Ba6AgN (R-3), neutral C interstitial, 32-atom cell by r²SCAN+SOC => DOS near E$_{F}$ (about ±0.4 eV) 1.060 states/eV per atom
Ba2Pd4GaSb3 (P-4m2), neutral Ga-on-Pd antisite (site 2 of 3), 30-atom cell by r²SCAN+SOC => DOS near E$_{F}$ (about ±0.4 eV) 0.463 states/eV per atom
Hf3GaN2 (P63/mmc), C substituting for N, 1 in 16 by PBEsol => DOS near E$_{F}$ (about ±0.4 eV) 0.391 states/eV per atom
Co$_{3}$Fe (No. 221) by AM05 => DOS near E$_{F}$ (about ±0.4 eV) 1.207 states/eV per atom, spin polarisation of the electronic states near the Fermi level -41.48 %, maximum site-projected spin moment 2.534 μB
CuAl2-type AgIn$_{2}$, Al replacing Ag, 1/8 substitution by r2SCAN => DOS near E$_{F}$ (about ±0.4 eV) 0.351 states/eV per atom
Ba4Zn4N (I4/mmm), K substituting for Ba, 1 in 16 by r²SCAN+SOC => DOS near E$_{F}$ (about ±0.4 eV) 0.685 states/eV per atom
AgPd$_{2}$Zn (No. 225), neutral antisite Pd on the Ag sublattice, supercell of 32 atoms by HISS => DOS near E$_{F}$ (about ±0.4 eV) 0.165 states/eV per atom
MoNb$_{3}$W$_{3}$ (No. 8) by HSE06 => DOS near E$_{F}$ (about ±0.4 eV) 0.521 states/eV per atom
AgMnO$_{2}$ (No. 12) by PBEsol (remark: not the ground state; doubtful: the moment doesn't fit the electron count, so bands are partly filled on this k-mesh) => DOS near E$_{F}$ (about ±0.4 eV) 0.288 states/eV per atom, spin polarisation of the electronic states near the Fermi level 18.34 %, maximum site-projected spin moment 3.306 μB
Mo$_{2}$Te$_{8}$TiW (No. 187), neutral antisite W on the Mo sublattice, supercell of 48 atoms by r²SCAN+rVV10 => DOS near E$_{F}$ (about ±0.4 eV) 0.239 states/eV per atom
Ga$_{5}$Ti$_{3}$ (No. 47), neutral Ga vacancy defect (site 4 of 4), supercell of 32 atoms by r2SCAN => DOS near E$_{F}$ (about ±0.4 eV) 0.533 states/eV per atom
CGaMnMo (No. 186), Si replacing C, 1/8 substitution by PBEsol => DOS near E$_{F}$ (about ±0.4 eV) 0.601 states/eV per atom, spin polarisation of the electronic states near the Fermi level -12.59 %, total spin magnetic moment of the cell 10.9 μB, maximum site-projected spin moment 1.775 μB
Ba2MgSbO6 (Fm-3m), neutral N interstitial, 30-atom cell by LDA => DOS near E$_{F}$ (about ±0.4 eV) 0.125 states/eV per atom
HfSe$_{8}$TaTiZr (No. 8) by LDA => DOS near E$_{F}$ (about ±0.4 eV) 0.382 states/eV per atom
LaPbPd (No. 157), Mg replacing Pb, 1/9 substitution by r2SCAN => DOS near E$_{F}$ (about ±0.4 eV) 0.450 states/eV per atom
Au$_{2}$Sn$_{5}$Sr$_{5}$ (No. 12) by r²SCAN+SOC => DOS near E$_{F}$ (about ±0.4 eV) 0.497 states/eV per atom
B$_{2}$W (No. 166), Ti replacing W, 12.5% Ti-doped by LDA => DOS near E$_{F}$ (about ±0.4 eV) 0.269 states/eV per atom
Au$_{5}$Sn (No. 155) by r2SCAN => DOS near E$_{F}$ (about ±0.4 eV) 0.271 states/eV per atom
AgCuIn$_{4}$ (No. 69) by HSE06 => DOS near E$_{F}$ (about ±0.4 eV) 0.314 states/eV per atom
1T-S$_{2}$V, Ti replacing vanadium, 1/9 substitution by BEEF-vdW => DOS near E$_{F}$ (about ±0.4 eV) 0.592 states/eV per atom, spin polarisation of the electronic states near the Fermi level 25.90 %, total spin magnetic moment of the cell 6.177 μB, maximum site-projected spin moment 0.797 μB
purple plague (Al$_{2}$Au), Mg replacing Al, 12.5% Mg-doped by MS-B86bl (remark: doubtful) => DOS near E$_{F}$ (about ±0.4 eV) 0.368 states/eV per atom
Mg2Sc6C (Fm-3m), neutral Sc vacancy, 36-atom cell by HSEsol => DOS near E$_{F}$ (about ±0.4 eV) 0.686 states/eV per atom
Al$_{3}$Co$_{3}$Ni (No. 160) by r2SCAN => DOS near E$_{F}$ (about ±0.4 eV) 0.803 states/eV per atom, spin polarisation of the electronic states near the Fermi level -57.06 %, maximum site-projected spin moment 1.739 μB
AuPd$_{8}$Sn$_{6}$ (No. 148) by BEEF-vdW => DOS near E$_{F}$ (about ±0.4 eV) 0.383 states/eV per atom
HfZr2Ti4N7 (R3m), O substituting for N (site 4 of 7), 14.3% O by WC => DOS near E$_{F}$ (about ±0.4 eV) 0.415 states/eV per atom
NaLiFe2P2 (P4mm) by AM05 => DOS near E$_{F}$ (about ±0.4 eV) 0.546 states/eV per atom
N$_{6}$NbTi$_{3}$Zr$_{2}$ (No. 6) by OFR2 => DOS near E$_{F}$ (about ±0.4 eV) 0.400 states/eV per atom
CrPTa (No. 189) by HSE06 => DOS near E$_{F}$ (about ±0.4 eV) 0.359 states/eV per atom, maximum site-projected spin moment 0.012 μB
CNTi$_{3}$Zn (No. 164), neutral N vacancy defect, supercell of 48 atoms by vdW-DF2 => DOS near E$_{F}$ (about ±0.4 eV) 0.559 states/eV per atom
B$_{3}$Fe$_{2}$ (No. 194), Ni replacing Fe, 6.25% Ni-doped by r2SCAN => DOS near E$_{F}$ (about ±0.4 eV) 0.349 states/eV per atom
Cu$_{2}$GaHf$_{2}$ (No. 127), Sn replacing Ga, 1/6 substitution by r²SCAN-L => DOS near E$_{F}$ (about ±0.4 eV) 0.542 states/eV per atom
AuGaPt$_{6}$ (No. 123), Ag replacing Au, 1/4 substitution by r2SCAN => DOS near E$_{F}$ (about ±0.4 eV) 0.811 states/eV per atom